Simulation summary

orthorhombic Ti<sub>6</sub>Co<sub>5</sub>Cu (Immm) | MACE-MPA-0 (machine-learned potential) (remark: without LO-TO splitting) | highest-frequency Γ mode without LO–TO splitting 290 cm-1
monoclinic LaYSi<sub>2</sub>O<sub>7</sub> (C2/c), C2-ordered, unlike-pair fraction 33% | DFT-r2SCAN | mean atomic volume 13.9 A^3/atom
Gd4BiSbN4 (P4/mmm) | DFT-PBEsol | formation enthalpy -0.93 eV/atom
tetragonal LaIr<sub>2</sub>Sn<sub>2</sub> (I4/mmm), using the LaIr<sub>2</sub>Ga<sub>2</sub> cell parameters | DFT-r2SCAN | N(E) within ~0.2 eV of E<sub>F</sub> 0.496 states/eV per atom | Hill shear modulus 66.55 GPa | Young's modulus (Voigt–Reuss–Hill average) 183.5 GPa | C<sub>11</sub> 299.0 GPa | C<sub>12</sub> 189.9 GPa | C<sub>13</sub> 241.5 GPa
orthorhombic CdHg<sub>2</sub>Te<sub>3</sub> (Cmc2<sub>1</sub>) | r2SCANh | calculated direct band gap 0.549 eV
cubic LaAgZn<sub>2</sub> (Fm-3m) | HSE12 | mean atomic volume 21.2 A^3/atom
SnGeS<sub>3</sub>, freestanding sheet, +3% in-plane biaxial strain | DFT-PBEsol | electron affinity 3.99 eV
Rh8Ge (I4/mmm), -1.5% biaxial strain in the (110) plane | r2SCAN+rVV10 | N(E) within ~0.2 eV of E<sub>F</sub> 1.382 states/eV per atom
orthorhombic NbWMo<sub>2</sub>Rh<sub>2</sub> (Imm2) | DFT-PBEsol (remark: without LO-TO splitting) | highest-frequency Γ mode without LO–TO splitting 335 cm-1
AsNS2F6 (C2/m), at 8 GPa | HSE06+D3 | calculated bandgap energy 2.69 eV
triclinic C<sub>8</sub>H<sub>8</sub>OSe<sub>2</sub> (P-1), at 2 GPa | DD-r2SCANH | calculated bandgap energy 3.22 eV
tetragonal Ti<sub>2</sub>Ru<sub>8</sub>Zn<sub>3</sub>InGa<sub>2</sub> (I4/mmm) | PET-OMat-S (machine-learned potential) | C<sub>44</sub> 97.54 GPa | isotropic Poisson ratio (VRH) 0.329 | longitudinal sound velocity v<sub>l</sub> (polycrystalline) 5.402 km s⁻¹ | v<sub>t</sub> (polycrystal) 2.724 km s⁻¹ | elastic-constant Debye temperature T<sub>D</sub> 373.8 K